DFT results

trigonal Bi2S3Sb (P3m1) by PET-OMat-S (machine-learned potential) (remark: doubtful: it includes the strain energy of another functional's geometry) -> enthalpy of formation -0.18 eV/atom
tetragonal CdGe2O4Sn (I4mm) by LDA -> enthalpy of formation -1.21 eV/atom
trigonal S3SeZr2 (P3m1) by SevenNet-l3i5+D3(BJ) (machine-learned potential) -> enthalpy of formation -1.54 eV/atom
rhombohedral Hg6PbS7 (R3m) by PET-OMat-S (machine-learned potential) -> enthalpy of formation -0.15 eV/atom
rhombohedral Co2PtRh (R-3m) by GGA-PBE (remark: doubtful: it includes the strain energy of another functional's geometry) -> enthalpy of formation 0.04 eV/atom
monoclinic AuLiTe4 (P2/c) by GGA-PBE -> enthalpy of formation -0.27 eV/atom
Pb2TiSiO6 (Fm-3m) by GGA-PBE -> enthalpy of formation -2.07 eV/atom
orthorhombic C4Si3Sn (Pmm2) by rev-vdW-DF2 -> enthalpy of formation 0.71 eV/atom
S4SnZr, two-dimensional (2D) nanosheet by LDA (remark: doubtful: it includes the strain energy of another functional's geometry) -> enthalpy of formation -0.98 eV/atom
Lu4FeIn6Ga6 (Im-3m) by GGA-PBE -> enthalpy of formation -0.33 eV/atom
hexagonal Ga5Hg (P-6m2) by LDA -> enthalpy of formation 0.09 eV/atom
monoclinic Hg5PbS6 (Pm) by r²SCAN (remark: doubtful: it includes the strain energy of another functional's geometry) -> enthalpy of formation -0.25 eV/atom